We ran SevenNet-l3i5 (machine-learned potential) on InY4Zn3 (space group R-3m) (+1% biaxial strain parallel to (11-20)) and found that its E(ε) − E(0) is 1.348 meV/atom and its ⟨σ_∥⟩ (tension positive) is 0.881 GPa.
We ran SevenNet-l3i5 (machine-learned potential) on hcp Lu (+1.5% [11-20] uniaxial strain, lateral dimensions fixed) and found that its E(ε) − E(0) is 1.242 meV/atom and its axial stress under uniaxial loading (tensile positive) is 0.884 GPa.
When Pt2S2Se4Sn (space group P3m1) (+2.4% axial strain in the [1-100] direction) is calculated with r2SCAN+D3(BJ), the E(ε) − E(0) is 4.815 meV/atom and the axial stress under uniaxial loading (tensile positive) is 3.004 GPa.
We ran r2SCAN+D3(BJ) on Sb2Se2Te (space group R3m) (+3.6% shear strain between [11-20] and [0001]) and found that its E(ε) − E(0) is 2.206 meV/atom and its σ_shear is 0.665 GPa.
When NaO12SbV4 (space group P-1) (+3% biaxial strain parallel to (001)) is calculated with GGA-PBEsol, the E(ε) − E(0) is 3.919 meV/atom and the ⟨σ_∥⟩ (tension positive) is 1.615 GPa.
We ran non-SCC DFTB+LJ (tight binding) on Chevrel-phase Mo3S4 (-2.25% axial strain in the [1-100] direction) (remark: doubtful: the cell isn't fully relaxed) and found that its E(ε) − E(0) is 3.333 meV/atom and its axial stress under uniaxial loading (tensile positive) is -2.119 GPa.
We ran r²SCAN on AgF4Li3Sr4Te4 (space group I-42m) (-2% axial strain in the [110] direction) and found that its E(ε) − E(0) is 2.216 meV/atom and its axial stress under uniaxial loading (tensile positive) is -1.499 GPa.
We ran r²SCAN on stannite-type CdCu2SnTe4 (+2.4% biaxial strain parallel to (110)) and found that its E(ε) − E(0) is 9.190 meV/atom and its ⟨σ_∥⟩ (tension positive) is 2.022 GPa.